DFT results

compound; space group; case; lab value; theory; remark; result
AgHg2GaSe2S2; P1, no. 1; -; -; r²SCAN; -; average electron effective mass 0.05 m₀
Mn6GaGe; P4/mmm, no. 123; +2% biaxial strain in the (100) plane; -; r²SCAN; -; "lattice parameter c 7.559 Å; volumetric mass density 7.196 g/cm3; average nearest-neighbor distance ⟨dNN⟩ 2.652 Å; minimum first-shell coordination distance d_min of Ge 2.649 Å; distance from germanium to the furthest atom in its first coordination sphere 2.704 Å; out-of-plane strain normal to (100) -1.776 %"
alpha-elemental iron; -; -; ordered moment 2.2 μB (for Fe, polarized neutron diffraction); PBEsol+SOC; -; "density of electronic states g(E) within roughly 0.2 eV on either side of the Fermi level 0.949 states/eV per atom; largest local magnetic moment (spin contribution) 2.071 μ_B; maximum absolute m_orb over all atomic sites 0.044 μ_B"
ScZrFeGe2; C2/m, no. 12; -; -; r2SCAN+rVV10; -; V/N 16.7 Å³/atom
SiGe; P-4m2, no. 115; -; Si0.5Ge0.5 (alloy, amorphous): optical gap 1.43 eV (film, hydrogenated a-Si,Ge:H, about 50 at.% Ge, magnetron sputtered, Tauc plot); HSE; -; theoretical bandgap 0.97 eV
V2AlB2; Cmmm; -; -; MACE-MPA-0 (machine-learned potential); -; lowest zone-centre optic mode frequency (negative when imaginary) 234.2 cm⁻¹
Pb2Hg3SeTe4; I4mm; -; -; MACE-MPA-0 (machine-learned potential); without LO-TO splitting; highest Γ-point phonon frequency 143 cm⁻¹
C12H8O4S4; C2221, no. 20; -2.4% biaxial strain in the (001) plane; -; rVV10; -; "E_strained − E_unstrained 3.374 meV atom⁻¹; mean in-plane stress (negative in compression) -2.327 GPa"